Calculated properties

DFT (r2SCAN) run on Nb5Se2 (I4/mmm) finished: density = 7.61 g/cm³, energy above competing phases = 9 meV/atom, cohesive energy = 5.84 eV/atom, states at Fermi level = 0.67 per eV per atom
DFT (r2SCAN) run on La2O3 (P1), no spin finished: density = 6.04 g/cm³, cohesive energy = 6.89 eV/atom [experiment: La2O3 (P-3m1): density 6500 kg/m³, or 6.5 g/cm³, cohesive energy 7.0141 eV per atom (0 K)]
DFT (r2SCAN) run on SrGa2O(BO3)2 (R-3c) finished: density = 3.41 g/cm³, energy above competing phases = 45 meV/atom, cohesive energy = 5.84 eV/atom
r²SCAN+rVV10 run on Hg2Cd3SeS4 (I-4m2) finished: density = 6.06 g/cm³, energy above competing phases = 20 meV/atom, cohesive energy = 2.60 eV/atom
DFT (r2SCAN) run on CaSb3O7 (Pc), no spin finished: density = 5.27 g/cm³, cohesive energy = 4.44 eV/atom
DFT (r2SCAN) run on La2Pt3Si (Pmm2) finished: density = 11.02 g/cm³, energy above competing phases = 38 meV/atom, cohesive energy = 6.13 eV/atom, states at Fermi level = 0.53 per eV per atom
r²SCAN+rVV10 run on CaBi4S7 (Cm) finished: density = 5.94 g/cm³, energy above competing phases = 24 meV/atom, cohesive energy = 3.60 eV/atom
DFT (r2SCAN) run on LiFe2 (Fd-3m) finished: density = 4.77 g/cm³, energy above competing phases = 358 meV/atom, cohesive energy = 3.28 eV/atom, states at Fermi level = 0.75 per eV per atom
r²SCAN+rVV10 run on TlBS2 (R-3c) finished: density = 4.84 g/cm³, energy above competing phases = 25 meV/atom, cohesive energy = 4.23 eV/atom
r²SCAN+rVV10 run on Sc4SbTe3 (I4/mmm) finished: density = 5.65 g/cm³, energy above competing phases = 50 meV/atom, cohesive energy = 4.67 eV/atom, states at Fermi level = 0.578 per eV per atom
DFT (r2SCAN) run on MnFeB2 (Pmc2_1) finished: density = 6.61 g/cm³, energy above competing phases = 19 meV/atom, cohesive energy = 5.43 eV/atom, states at Fermi level = 0.46 per eV per atom
DFT (r2SCAN) run on LiAgGa (P-6m2) finished: density = 6.22 g/cm³, energy above competing phases = 48 meV/atom, cohesive energy = 2.64 eV/atom, states at Fermi level = 0.34 per eV per atom
rev-vdW-DF2 run on Ba2PtGa (R3m) finished: density = 6.06 g/cm³, energy above competing phases = 24 meV/atom, states at Fermi level = 1.06 per eV per atom
DFT (r2SCAN) run on MoGe2 (Pnma) finished: density = 8.49 g/cm³, energy above competing phases = -78 meV/atom, cohesive energy = 4.60 eV/atom, states at Fermi level = 0.10 per eV per atom [experiment: MoGe2 (β, MoSi2 type, I4/mmm): density 8.91 g/cm³ (X-ray)]
DFT (r2SCAN) run on ScGe2 (Cmcm) finished: density = 5.72 g/cm³, energy above competing phases = 21 meV/atom, cohesive energy = 4.50 eV/atom, states at Fermi level = 0.37 per eV per atom
DFT (r2SCAN) run on GdAgSb2 (P4/nmm) finished: density = 8.47 g/cm³, energy above competing phases = -33 meV/atom, cohesive energy = 3.70 eV/atom, states at Fermi level = 0.26 per eV per atom